First-principles data

With HSE06 on r2SCAN geometries, we obtain for the four-layer hexagonal inclusion on (111) in indium arsenide (InAs) [F-43m] (both faces combined, in a supercell with a 56 Å repeat) (remark: not checked against measurements; the cell has little or no gap; a shift away from the gap comes only from the repetition) a computed band gap narrowing of -0.006 eV, a valence band edge relative to the perfect crystal's of 0.012 eV and a conduction band edge relative to the perfect crystal's of 0.018 eV. With HSE06 on r2SCAN geometries, we obtain for the coherent (111) twin boundary in gallium phosphide (GaP) [F-43m] (rotational twin, in-plane biaxial tension, ε = +2%, periodic array with 34 Å spacing) (remark: not checked against measurements; a shift away from the gap comes only from the repetition) a computed band gap narrowing of 0.056 eV, a valence band edge relative to the perfect crystal's of -0.005 eV and a conduction band edge relative to the perfect crystal's of -0.062 eV. With r2SCAN meta-GGA, we obtain for the antiphase boundary with (110) as its boundary plane in silicon carbide (SiC) [F-43m] (after a lateral shift from the ideal structure, 2% in-plane biaxial compressive strain, fault spacing 30 Å) (remark: not checked against measurements; a shift away from the gap comes only from the repetition; not converged with the faults' spacing) a computed band gap narrowing of 0.639 eV, a valence band edge relative to the perfect crystal's of 0.679 eV and a conduction band edge relative to the perfect crystal's of 0.040 eV. With TASK on r2SCAN geometries, we obtain for the four-layer cubic inclusion on (0001) in cadmium sulphide (CdS) [P63mc] (both faces combined, in a supercell with a 54 Å repeat) (remark: not checked against measurements) a computed band gap narrowing of 0.077 eV, a valence band edge relative to the perfect crystal's of 0.028 eV and a conduction band edge relative to the perfect crystal's of -0.049 eV.